Formula & Symmetry & Case & Theory & Remark & Result \\
\hline
β-gallium oxide & No. 12 & Ga monovacancy complexed with a F atom occupying an O lattice site, charge -1, spin 1/2, on the Ga site with 4 O at a mean 1.84 Å and the O site with 3 Ga at a mean 1.91 Å, about Cs symmetry, nucleus: Ga with 4 O at 1.83 to 1.87 Å, 3.23 Å from the atom with the most spin, mean of 2 alike & DD-PBE0 on HSE06 geometries & - & nuclear quadrupole coupling constant (NQCC) of gallium-69 15.7 MHz; atomic spin population (Voronoi partitioning) -0.001 electrons \\
low-quartz SiO2 (0001) surface covered with geminal silanols at 9.7 OH groups per nm² & - & etch step (*O)2Si(OH)2 + H2O(g) → (*O)Si(OH)3 + *OH (H2O breaking the Si-O back bond, with a neighbouring group of the surface as the proton's relay), 1.44 nm² surface cell & transition-state theory on HSE06-D3(BJ)//r²SCAN+rVV10 with a ωB97M-V cluster correction & r2SCAN+rVV10 missed its lab check on barriers; a higher saddle may lie on the way & log10 of the reaction rate per free site in s⁻¹ from the gas phase at 1 Torr and 25 °C -25.6; log10 of the reaction rate per free site in s⁻¹ from the gas phase at 1 Torr and 250 °C -14.1; log10 of the reaction rate per free site in s⁻¹ from the gas phase at 1 Torr and 600 °C -7.9; log10 of the forward rate constant (s⁻¹) at 25 °C, starting from the adsorbed reactant -22.6; log10 of the forward rate constant (s⁻¹) at 250 °C, starting from the adsorbed reactant -8.0; log10 of the forward rate constant (s⁻¹) at 600 °C, starting from the adsorbed reactant -0.3 \\
single Cu adatom on Cu(111) with 25% of the surface-layer atoms replaced by Mo & - & - & RPBE & the same calculation in r2SCAN+rVV10 missed its lab check on metal adatoms; the added element's arrangement is assumed & adsorption energy relative to the free atom (negative = bound) -2.457 eV \\
bare W(110) & - & MoCl5 adsorbed on a full inhibitor layer of isopropanol (bound by iPrOH → C3H7O* + ½ H2; 4.0 per nm²), less one molecule per cell,, 1.48 nm² cell & r²SCAN+rVV10 & - & shortest distance from the molecule's Cl to the surface's W 2.44 Å; shortest distance from the molecule's Mo to the surface's W 2.59 Å; vertical distance of the precursor's Mo above the undisturbed layer's highest heavy atom -1.5 Å; adsorbate net charge from Bader analysis -2.06 e \\
δ-ZnCl2(100) & - & top Zn atom (originally bonded to 4 Cl) carrying 1 N2H4, 1.82 nm² cell & r²SCAN+rVV10 & - & Bader charge q of the zinc atom 1.21 e; total Bader charge of the ligands 0.15 e; outward shift of the Zn atom 0.44 Å; shortest bond length between the Zn atom and the surface 2.37 Å; number of bonds anchoring the zinc atom to the surface that remain 4 \\
the gas-phase dissociative ionization e⁻ + CoCp(CO)(N2) → CoCp(CO)⁺ + N2 + 2 e⁻ & - & - & PBE0-D3(BJ)//ωB97X-D3(BJ) & not checked against measurements; a ground state's spin is unsure & thermochemical onset at 0 K 7.50 eV \\
SiO2 on Si(110) & - & Si dangling bond (backed by three Si, a centre of the Pb family) near the interface, 0.9 Å into the Si from interface 1, total charge 0, reaction: Si• + HCl → Si-Cl + H & r²SCAN+rVV10 & one path at one site in one model; the released atom ends up bonded, not free; not checked against measurements & energy of the initial state with respect to the neutral dangling bond plus free HCl 0.58 eV; ΔETS vs. DB⁰ + HCl(g) 0.75 eV; formation energy of the final state from the neutral dangling bond and gas-phase HCl -0.42 eV; asymptotic reaction energy (separated reactants to separated products) 0.50 eV \\
β-phase Si3N4 (0001) surface functionalized with NH2 at 6.0 groups/nm² and NH at 6.0 groups/nm² & - & etch step (*N)2SiF2 + HCOOH(g) → (*N)SiF2(OCHO) + *NH (HCOOH breaking the Si-N back bond; once the site has reacted with 1 HF; the site also has a dative bond to *NH2), 1.50 nm² surface cell & rev-vdW-DF2//r²SCAN+rVV10 & not checked against measurements & binding energy of the reactant to the surface (negative if bound) -0.80 eV \\
single Cu adatom on suspended single-layer 1H-MoS2 in which one vertical S pair is replaced by O & - & - & r²SCAN+rVV10 & this method missed its lab check; a site away from the opening is lower & Eb at the lowest-energy site, relative to the free atom (positive = bound) 1.65 eV; energy at the most stable site relative to bulk Cu 2.49 eV; energy of the lowest-energy site referenced to the adatom on the pristine sheet 0.13 eV \\
hydroxylated α-Al2O3 (0001) facet with bridge-bonded OH at a surface concentration of 15.3/nm² & - & O atom (in a molecule with no bond to the surface; bonded to H and C; donating an H bond to O) of intact adsorbed acetic acid, surface coverage 0.73 nm⁻² & PBEsol ΔSCF on r²SCAN+rVV10 geometries & not checked against measurements & O 1s BE shift (ref. O bound to H and C in AcOH gas) -2.58 eV \\
the reaction CHC(O)O* + O* → CC(O)O* + OH* on Ir(211) & - & - & harmonic transition-state theory on RPBE//rev-vdW-DF2 & - & log10 of the site-normalized forward rate constant in s⁻¹ at unit coverages, 200 °C -6.0; log10 of the site-normalized forward rate constant in s⁻¹ at unit coverages, 300 °C -2.7; log10 of the site-normalized forward rate constant in s⁻¹ at unit coverages, 400 °C -0.4; 300 °C reverse rate constant per site at unit coverages, log10(k/s⁻¹) -6.3 \\
tantalum & No. 229 & freestanding 0.47 nm (110) film, 2 atomic layers thick, [001] transport direction, T = 300 K & r²SCAN & not checked against measurements & ballistic electrical conductance per unit width with a rigid -0.2 eV shift of the Fermi level 13.2 G₀/nm; ballistic electrical conductance per unit width with a rigid -0.1 eV shift of the Fermi level 13.8 G₀/nm; ballistic electrical conductance per unit width with a rigid +0.1 eV shift of the Fermi level 12.7 G₀/nm; ballistic electrical conductance per unit width with a rigid +0.2 eV shift of the Fermi level 11.4 G₀/nm \\
zinc blende Al0.67Sc0.33N co-doped with 8.33% Mg and 8.33% Ti on the cation sites & - & zero stress, one Al24Sc16Ti4Mg4N48 special quasirandom structure (SQS) & r²SCAN+rVV10 & not checked against measurements & a 4.577 Å \\
ionization of [Cu(C2H3N3)(H2O)5]²⁺ in water to H⁺ and the conjugate base [Cu(C2H2N3)(H2O)5]⁺ & - & ligand, in any protonation state: 1,2,4-triazole & PBE0-D3(BJ)/SMD//B3LYP-D4 with 12 explicit outer waters & the same calculation in ωB97M-V/SMD missed its lab check; the method's mean absolute error on like measurements is 2.2 log units & −log₁₀ Ka (T = 25 °C) 2.9 \\
neutral complex [Co(C5H7O2)(OH)(H2O)2] in water & - & trigonal bipyramidal, quartet, ligand bound by 2 carbonyl O; ligand, in any protonation state: acetylacetonate & ωB97M-V/SMD//B3LYP-D4 with no outer waters & - & intrinsic atomic orbital (IAO) charge of the Co atom 1.38 e; intrinsic atomic orbital charge on the acetylacetonate ligand -0.74 e; mean IAO partial charge on the H₂O ligands 0.07 e; OH ligand charge (IAO) -0.78 e; max q_IAO(H) 0.436 e; spin density condensed to the cobalt atom 2.75 \\
OH/H-terminated Ge(100)-(2×1) (one of each per dimer, all OH on the same side of the dimer row) & - & band of the symmetric N-C stretch of CH3 bonded to N (mixed with the rock of CH3 bonded to N; 3 modes per cell) at the reacting site after the step O-H* + Hf(NMe2)4 → O-Hf(NMe2)3* + HNMe2, cell area 1.3 nm² & PBEsol & the product may have lower forms & average length of the stretching bonds 1.449 Å \\
gas-phase reaction Sb(SiMe3)3 + NH3 → Sb(SiMe3)2(NH2) + SiHMe3 & - & - & r²SCAN-D4//PBE0-D3(BJ) & not checked against measurements; the barrier from the reactants' complex may be much higher & enthalpy of activation, ΔH‡, at T = 298 K for a single step, with separated reactants as the zero of enthalpy 218.2 kJ mol⁻¹ \\
the gas-phase dissociative ionization e⁻ + CF3CH2CHF2 → CF3CH2⁺ (rearranged) + CHF2 + 2 e⁻ & - & parent molecule: 1,1,1,3,3-pentafluoropropane & PBE0-D3(BJ)//ωB97X-D3(BJ) & - & thermochemical onset at 0 K 12.82 eV \\
bare (110) face of GaAs & - & C atom (in C6H18HfN3; bonded to 3 H and N; one of 6 alike) of the adsorbed product of the step Hf(NMe2)4 → Hf(NMe2)3* + NMe2*, surface coverage 0.74 nm⁻² & r²SCAN ΔSCF on r²SCAN+rVV10 geometries & its lab check passed, but had no case like this; the product may have lower forms & carbon 1s ionisation energy referred to the adsorbate-free surface's vacuum level after calibration against a single measured line 290.65 eV \\
wurtzite Al0.75Sc0.25N with Mg on 2.08% of the cation sites and Zr on 2.08% of the cation sites & - & stress-free, one quasi-random Al34Sc12ZrMgN48 cell, single domain & r²SCAN & not checked against measurements & e33 2.19 C/m²; e31 -0.68 C/m²; e15 -0.27 C/m²; piezoelectric stress constant e31,f of a clamped thin film -1.82 C/m² \\
wurtzite Al0.67Sc0.33N doped with 16.7% In on the cation sites & - & stress-free, Al24Sc16In8N48 SQS supercell, one configuration, monodomain & LDA & not checked against measurements & elastic modulus C11 282 GPa; elastic modulus C12 149 GPa; elastic modulus C13 133 GPa; elastic modulus C33 195 GPa; elastic modulus C44 85 GPa \\
reaction CH3CHCH2(a) → CH2CHCH2(a) + H(a) on δ-Ni2Si(100), Ni termination, b < a < c axis convention & - & - & RPBE//rev-vdW-DF2 & not checked against measurements & surface reaction energy ΔE, each adsorbate in its own cell 0.34 eV \\
wz-GaN:Mg,Zr with 16.7% Mg and 16.7% Zr as percentages of all cation sites & - & single-domain (0001) epitaxial film, -2% biaxial strain, alloy modeled by one Ga32Mg8Zr8N48 SQS & r²SCAN & not checked against measurements & elastic modulus C11 299 GPa; elastic modulus C12 146 GPa; elastic modulus C13 115 GPa; elastic modulus C33 289 GPa; elastic modulus C44 69 GPa \\
amorphous InGaZnO4 (cooled at 270 K/ps) & - & O atom (bonded to 1 In, 2 Ga and 1 Zn; 3.59 Å from the defect) at interstitial H (charge -1; as a hydroxyl; nearest metals Ga at 2.4 Å, In at 2.5 Å, Zn at 2.5 Å, In at 2.8 Å and In at 2.8 Å) & HSE06 on r²SCAN geometries & such values missed their lab check; a learned potential made the glass; metals trap two of the electrons, and in HSE06 such forms are almost never as stable as charge +1; includes a lasting rearrangement of the glass & electric quadrupole coupling constant C_Q of the O-17 nucleus 2.19 MHz \\